formula, method, remark, result
"glassy Al-La-Y-O-N (cation ratio Al:La:Y = 86:8:6, N/(N+O) = 0.3)", r²SCAN+rVV10, a learned potential made the glass, harmonic heat capacity (100 K) 0.198 J/(g K); harmonic heat capacity (150 K) 0.337 J/(g K); harmonic heat capacity (200 K) 0.458 J/(g K); harmonic heat capacity (250 K) 0.558 J/(g K); harmonic heat capacity (300 K) 0.636 J/(g K); harmonic heat capacity (400 K) 0.744 J/(g K)
"glassy Hf-Si-Zr-O-N (cation ratio Hf:Si:Zr = 64:20:16, N/(N+O) = 0.12)", r²SCAN+rVV10, a learned potential made the glass, harmonic heat capacity (500 K) 0.381 J/(g K); harmonic heat capacity (600 K) 0.397 J/(g K)
"glassy Si-Ca-O-N (cation ratio Si:Ca = 75:25, N/(N+O) = 0.51)", r²SCAN+rVV10, a learned potential made the glass, harmonic heat capacity (100 K) 0.234 J/(g K); harmonic heat capacity (150 K) 0.383 J/(g K); harmonic heat capacity (200 K) 0.510 J/(g K); harmonic heat capacity (250 K) 0.617 J/(g K); harmonic heat capacity (300 K) 0.705 J/(g K); harmonic heat capacity (400 K) 0.836 J/(g K)
glassy Al0.56Si0.44Ox, r²SCAN+rVV10, a learned potential made the glass, harmonic heat capacity (500 K) 0.994 J/(g K); harmonic heat capacity (600 K) 1.05 J/(g K)
amorphous Si20S53Te27, r²SCAN+rVV10, a learned potential made the glass, harmonic heat capacity (500 K) 0.413 J/(g K); harmonic heat capacity (600 K) 0.420 J/(g K)
"glassy Si0.831C0.169:H (29 at.% H, 2.250 g/cm3)", r²SCAN+rVV10, a learned potential made the glass; the alloy has partly unmixed, harmonic heat capacity (500 K) 1.02 J/(g K); harmonic heat capacity (600 K) 1.08 J/(g K)
amorphous Sb32Ge13Te55, r²SCAN+rVV10, a learned potential made the glass, harmonic heat capacity (500 K) 0.209 J/(g K); harmonic heat capacity (600 K) 0.209 J/(g K)
"non-crystalline Fe–Hf–Si (67 at.% Fe, 13 at.% Hf and 20 at.% Si)", r2SCAN, a learned potential made the glass, harmonic heat capacity (500 K) 0.363 J/(g K); harmonic heat capacity (600 K) 0.367 J/(g K)
"non-crystalline Fe–Co–P (55 at.% Fe, 21 at.% Co and 24 at.% P)", r2SCAN, a learned potential made the glass, harmonic heat capacity (500 K) 0.473 J/(g K); harmonic heat capacity (600 K) 0.479 J/(g K)
amorphous In50Sn29Al21 oxide, r²SCAN+rVV10, a learned potential made the glass, harmonic heat capacity (500 K) 0.474 J/(g K); harmonic heat capacity (600 K) 0.491 J/(g K)
glassy Zn0.66Ga0.17Ge0.17Ox, r²SCAN+rVV10, a learned potential made the glass, harmonic heat capacity (500 K) 0.578 J/(g K); harmonic heat capacity (600 K) 0.596 J/(g K)
glassy Ta0.42Ti0.27Zr0.21Hf0.1Ox, r²SCAN+rVV10, a learned potential made the glass, harmonic heat capacity (500 K) 0.437 J/(g K); harmonic heat capacity (600 K) 0.453 J/(g K)
glassy Zr0.5Bi0.25W0.25Ox, r²SCAN+rVV10, a learned potential made the glass, harmonic heat capacity (100 K) 0.153 J/(g K); harmonic heat capacity (150 K) 0.220 J/(g K); harmonic heat capacity (200 K) 0.271 J/(g K); harmonic heat capacity (250 K) 0.308 J/(g K); harmonic heat capacity (300 K) 0.335 J/(g K); harmonic heat capacity (400 K) 0.371 J/(g K)
"non-crystalline Fe–Co–B (48 at.% Fe, 22 at.% Co and 30 at.% B)", r2SCAN, a learned potential made the glass, harmonic heat capacity (100 K) 0.225 J/(g K); harmonic heat capacity (150 K) 0.331 J/(g K); harmonic heat capacity (200 K) 0.401 J/(g K); harmonic heat capacity (250 K) 0.447 J/(g K); harmonic heat capacity (300 K) 0.478 J/(g K); harmonic heat capacity (400 K) 0.516 J/(g K)
"glassy Sn–As–Sb–Te (8 at.% Sn, 50 at.% As, 12 at.% Sb and 30 at.% Te)", r²SCAN+rVV10, a learned potential made the glass, harmonic heat capacity (100 K) 0.191 J/(g K); harmonic heat capacity (150 K) 0.219 J/(g K); harmonic heat capacity (200 K) 0.231 J/(g K); harmonic heat capacity (250 K) 0.237 J/(g K); harmonic heat capacity (300 K) 0.241 J/(g K); harmonic heat capacity (400 K) 0.245 J/(g K)
"glassy Si-Zr-Al-O-N (cation ratio Si:Zr:Al = 69:18:13, N/(N+O) = 0.58)", r²SCAN+rVV10, a learned potential made the glass, harmonic heat capacity (100 K) 0.184 J/(g K); harmonic heat capacity (150 K) 0.315 J/(g K); harmonic heat capacity (200 K) 0.431 J/(g K); harmonic heat capacity (250 K) 0.530 J/(g K); harmonic heat capacity (300 K) 0.612 J/(g K); harmonic heat capacity (400 K) 0.732 J/(g K)
amorphous Ti70B30, r2SCAN, a learned potential made the glass, harmonic heat capacity (100 K) 0.257 J/(g K); harmonic heat capacity (150 K) 0.383 J/(g K); harmonic heat capacity (200 K) 0.465 J/(g K); harmonic heat capacity (250 K) 0.519 J/(g K); harmonic heat capacity (300 K) 0.557 J/(g K); harmonic heat capacity (400 K) 0.602 J/(g K)
"glassy La-Hf-O-N (cation ratio La:Hf = 59:41, N/(N+O) = 0.28)", r²SCAN+rVV10, a learned potential made the glass, harmonic heat capacity (100 K) 0.141 J/(g K); harmonic heat capacity (150 K) 0.198 J/(g K); harmonic heat capacity (200 K) 0.238 J/(g K); harmonic heat capacity (250 K) 0.266 J/(g K); harmonic heat capacity (300 K) 0.285 J/(g K); harmonic heat capacity (400 K) 0.309 J/(g K)
"glassy Si0.247C0.753:H (11 at.% H, 2.117 g/cm3)", r²SCAN+rVV10, a learned potential made the glass, harmonic heat capacity (500 K) 1.18 J/(g K); harmonic heat capacity (600 K) 1.29 J/(g K)
amorphous Si94Mg6 oxynitride with 73% N, r²SCAN+rVV10, a learned potential made the glass, harmonic heat capacity (500 K) 0.964 J/(g K); harmonic heat capacity (600 K) 1.03 J/(g K)
glassy Al0.58Sr0.22Hf0.2Ox, r²SCAN+rVV10, a learned potential made the glass, harmonic heat capacity (100 K) 0.184 J/(g K); harmonic heat capacity (150 K) 0.279 J/(g K); harmonic heat capacity (200 K) 0.357 J/(g K); harmonic heat capacity (250 K) 0.418 J/(g K); harmonic heat capacity (300 K) 0.466 J/(g K); harmonic heat capacity (400 K) 0.530 J/(g K)
"non-crystalline Fe–Nb–Si (73 at.% Fe, 10 at.% Nb and 17 at.% Si)", r2SCAN, a learned potential made the glass, harmonic heat capacity (500 K) 0.439 J/(g K); harmonic heat capacity (600 K) 0.443 J/(g K)
"glassy Ge–Se–S (10 at.% Ge, 57 at.% Se and 33 at.% S)", r²SCAN+rVV10, a learned potential made the glass, harmonic heat capacity (100 K) 0.251 J/(g K); harmonic heat capacity (150 K) 0.306 J/(g K); harmonic heat capacity (200 K) 0.337 J/(g K); harmonic heat capacity (250 K) 0.355 J/(g K); harmonic heat capacity (300 K) 0.366 J/(g K); harmonic heat capacity (400 K) 0.379 J/(g K)
"glassy Hf-Al-O-N (cation ratio Hf:Al = 80:20, N/(N+O) = 0.5)", r²SCAN+rVV10, a learned potential made the glass, harmonic heat capacity (500 K) 0.323 J/(g K); harmonic heat capacity (600 K) 0.336 J/(g K)
amorphous Ta50La31Hf19 oxide, r²SCAN+rVV10, a learned potential made the glass, harmonic heat capacity (100 K) 0.135 J/(g K); harmonic heat capacity (150 K) 0.193 J/(g K); harmonic heat capacity (200 K) 0.237 J/(g K); harmonic heat capacity (250 K) 0.270 J/(g K); harmonic heat capacity (300 K) 0.294 J/(g K); harmonic heat capacity (400 K) 0.326 J/(g K)
glassy Ti0.55Bi0.45Ox, r²SCAN+rVV10, a learned potential made the glass, harmonic heat capacity (100 K) 0.163 J/(g K); harmonic heat capacity (150 K) 0.236 J/(g K); harmonic heat capacity (200 K) 0.292 J/(g K); harmonic heat capacity (250 K) 0.333 J/(g K); harmonic heat capacity (300 K) 0.362 J/(g K); harmonic heat capacity (400 K) 0.399 J/(g K)
"glassy C:H (31 at.% H, 1.988 g/cm3)", r²SCAN+rVV10, a learned potential made the glass, harmonic heat capacity (500 K) 1.53 J/(g K); harmonic heat capacity (600 K) 1.75 J/(g K)
"glassy Si–C–O–H (44 at.% Si, 26 at.% C, 6 at.% O and 24 at.% H, 2.116 g/cm3)", r²SCAN+rVV10, a learned potential made the glass, harmonic heat capacity (500 K) 1.11 J/(g K); harmonic heat capacity (600 K) 1.19 J/(g K)
glassy HfScOx (Hf:Sc = 78:22), r²SCAN+rVV10, a learned potential made the glass, harmonic heat capacity (500 K) 0.360 J/(g K); harmonic heat capacity (600 K) 0.372 J/(g K)
"glassy B-Si-O-N (cation ratio B:Si = 67:33, N/(N+O) = 0.26)", r²SCAN+rVV10, a learned potential made the glass, harmonic heat capacity (100 K) 0.273 J/(g K); harmonic heat capacity (150 K) 0.429 J/(g K); harmonic heat capacity (200 K) 0.572 J/(g K); harmonic heat capacity (250 K) 0.700 J/(g K); harmonic heat capacity (300 K) 0.813 J/(g K); harmonic heat capacity (400 K) 0.996 J/(g K)
glassy silicon zirconium oxide (Zr/(Si+Zr) = 0.19), r²SCAN+rVV10, a learned potential made the glass, harmonic heat capacity (500 K) 0.831 J/(g K); harmonic heat capacity (600 K) 0.882 J/(g K)
amorphous Zr76La16Hf8 oxide, r²SCAN+rVV10, a learned potential made the glass, harmonic heat capacity (500 K) 0.481 J/(g K); harmonic heat capacity (600 K) 0.496 J/(g K)